compound; system; functional; cell volume normalised by the number of cation sites [Å3]; c/a lattice parameter ratio; mean u parameter; in-plane film stress, averaged over the two in-plane directions (tensile > 0) [GPa]
Zn and Hf co-doped wurtzite AlN (16.7% and 16.7% of cation sites, respectively); (0001) film at +1% biaxial strain, one quasi-random Al32Zn8Hf8N48 cell; r2SCAN+rVV10; 22.83; 1.542; 0.3912; 3.4